Computed values

orthorhombic InGaAsP (Pmm2) | PET-OMAD-S (machine-learned potential) | Debye temperature Θ_D from the average sound velocity 290.9 K
rhombohedral ScInGa₂O₆ (R3) | DFT (PBE) | Debye temperature Θ_D from the average sound velocity 528.6 K
trigonal CaMg₂As₂ (P3̄m1) | DFT (PBE) | Debye temperature Θ_D from the average sound velocity 375.4 K
anti-Ruddlesden-Popper Sr₄Sb₂O (I4/mmm) | DFT (PBE) | Debye temperature Θ_D from the average sound velocity 255.8 K
hexagonal ZnSe (P6₂22) | PBE+D3(BJ) | Debye temperature Θ_D from the average sound velocity 291.8 K; vs lab value: ZnSe (F-43m): Debye temperature 271 K
rhombohedral B₅P₃AsSb (R3m) | GFN1-xTB (tight binding) | Debye temperature Θ_D from the average sound velocity 728.7 K
trigonal B₃AsSb₂ (P3m1) | DFT (PBEsol) | Debye temperature Θ_D from the average sound velocity 522.5 K
HfCoSi (F-43m) | DFT (PBEsol) | Debye temperature Θ_D from the average sound velocity 309.7 K
orthorhombic NaNbO₃ (Amm2) | DFT (PBEsol) | Debye temperature Θ_D from the average sound velocity 467.1 K
CuAu-ordered InGaP2 (P-4m2) | DFT (LDA) | Debye temperature Θ_D from the average sound velocity 358.8 K
monoclinic ordered Si₀.₅Ge₀.₅ (Pm) | PET-OMat-S (machine-learned potential) | Debye temperature Θ_D from the average sound velocity 434.9 K
orthorhombic In₂GaP₃ (Imm2) | PET-OMat-S (machine-learned potential) | Debye temperature Θ_D from the average sound velocity 320.2 K
rhombohedral Sb (R3̄m) | PET-MAD-S 1.6 (machine-learned potential) | Debye temperature Θ_D from the average sound velocity 192.1 K; vs lab value: Debye temperature 200 K (calorimetric, heat capacity Debye fit)
molybdomenite (PbSeO₃) | r2SCAN+rVV10 | Debye temperature Θ_D from the average sound velocity 235.7 K
trigonal Mg₃Zn₃TeS₂Se₃ (P31m) | DFT (PBE) | Debye temperature Θ_D from the average sound velocity 258.9 K
rhombohedral Li₂TaSbO₆ (R3̄) | AM05 | Debye temperature Θ_D from the average sound velocity 585.6 K